Simulation summary

transition-state theory on HSE06-D3(BJ)//r2SCAN+rVV10 predicts that H2 adsorbed on amorphous SiO2 with 4.1 OH per nm², carrying the product of Ru(chd)(CO)3 → Ru(chd)(CO)2* + CO (1.45 nm² cell) (remark: not checked against measurements; one patch of a glass that a learned potential made; the precursor's own reaction is doubtful; the slab has a lower form) has a log10 of the rate constant of molecular desorption in s⁻¹ (150 °C) of 12.7, a log10 of the rate constant of molecular desorption in s⁻¹ (250 °C) of 12.6, a log10 of the rate constant of molecular desorption in s⁻¹ (350 °C) of 12.5 and a log10 of the rate constant of molecular desorption in s⁻¹ (450 °C) of 12.4.
transition-state theory on optB88-vdW//r2SCAN+rVV10 gives trichloro(cyclopentadienyl)hafnium adsorbed on a full inhibitor layer of butanethiol (bound by BuSH → C4H9S* + ½ H2; 5.7 per nm²), less one molecule per cell, on clean Ru(0001) (surface cell area 1.57 nm²) (remark: not checked against measurements; with estimated vibrations) a log10 of the rate constant of molecular desorption in s⁻¹ (150 °C) of 10.4, a log10 of the rate constant of molecular desorption in s⁻¹ (250 °C) of 11.9 and a log10 of the rate constant of molecular desorption in s⁻¹ (350 °C) of 12.8.
transition-state theory on r2SCAN+rVV10 gives bis(cyclopentadienyl)dihydridomolybdenum adsorbed on a full inhibitor layer of acetic acid (bound by AcOH → C2H3O2* + ½ H2; 7.4 per nm²) on clean W(110) (surface cell area 1.48 nm²) (remark: not checked against measurements; with estimated vibrations) a log10 of the rate constant of molecular desorption in s⁻¹ (150 °C) of 12.3.